* surface reaction CH3CH2OH(ads) → CH2CH2OH(ads) + H(ads) on Ir(111) precovered with 1.9 ethylcyclopentadienyl groups per nm², 1.61 nm² cell: r2SCAN+rVV10//rev-vdW-DF2 (remark: the same calculation in rev-vdW-DF2 missed its lab check on clean surfaces' barriers) activation barrier relative to the adsorbed reactant 0.71 eV, activation barrier for the back reaction starting from separately adsorbed products 0.87 eV
* the reaction Hf(MeCp)2(NH3)* → Hf(MeCp)2(NH2)* + H* on Hf/N-terminated HfN(100): RPBE//rev-vdW-DF2 activation barrier relative to the adsorbed reactant 0.43 eV
* H elimination from adsorbed cyclo[CH(CH2CH3)CH2CH2CH2CH2] to adsorbed cyclo[C(CH2CH3)CH2CH2CH2CH2] plus adsorbed H on the Al-terminated NiAl(100) surface: optB88-vdW//rev-vdW-DF2 (remark: the same calculation in rev-vdW-DF2 missed its lab check; further bonds break past the saddle) activation barrier relative to the adsorbed reactant 1.13 eV, transition-state energy referenced to the vapor-phase reactant 0.47 eV
* the reaction HI* → H* + I* on Rh(111) precovered with 1.9 (EtCp) per nm², 1.57 nm² cell: r2SCAN+rVV10//rev-vdW-DF2 (remark: the same calculation in rev-vdW-DF2 missed its lab check on clean surfaces' barriers; the saddle is mainly another motion than the bond's breaking; the slab's lower magnetic state isn't used) activation barrier relative to the adsorbed reactant 0.08 eV, activation barrier for the back reaction starting from separately adsorbed products 2.42 eV
* the reaction Ru(acac)3* → Ru(acac)2* + acac* on Ru(0001) precovered with 12.6 Si per nm², 1.59 nm² cell, acac: acetylacetonate: rev-vdW-DF2 (remark: this method missed its lab check on clean surfaces' barriers; the surface itself rearranges; an adsorbed state may be short-lived; the layer has a lower arrangement that the search missed; the search may have missed a lower arrangement of the layer; the path may rise further; only an estimate, as no saddle converged) activation barrier relative to the adsorbed reactant 0.60 eV
* SiH3CH3* → SiH2CH3* + H* on CoSi2(111), Si-terminated, 0.7 iPr-DAD nm⁻² precoverage, 1.49 nm² cell, iPr-dad: 1,4-diisopropyl-1,4-diazabutadiene: RPBE//rev-vdW-DF2 (remark: DFT didn't follow the whole path; an earlier saddle may be higher; the reactant is unbound in this method, so this means little) activation barrier relative to the adsorbed reactant 0.30 eV
* reaction MoH2(EtCp)2* → MoH2(EtCp)* + (EtCp)* on Mo(110) precovered with 9.1 H per nm², 1.75 nm² cell: RPBE//rev-vdW-DF2 (remark: an adsorbate's ring lies on the surface, and has nearly left its metal; only an estimate, as no saddle converged) activation barrier relative to the adsorbed reactant 0.45 eV
* reaction Ti(N(CH3)2)2Cl2* → Ti(N(CH3)2)Cl2* + N(CH3)2* on Al-terminated γ-TiAl(110) precovered with 6.6 H per nm², 1.37 nm² cell: rev-vdW-DF2 (remark: this method missed its lab check on clean surfaces' barriers; the layer rearranges into a lower form than its reference; counts from the reactant's rearranged layer) activation barrier relative to the adsorbed reactant 0.82 eV